{"compound": "MgCdSSe", "space_group": "#8", "method": "AM05", "remark": "doubtful: it includes the strain energy of another functional's geometry", "formation energy from the elements [eV atom⁻¹]": -0.9}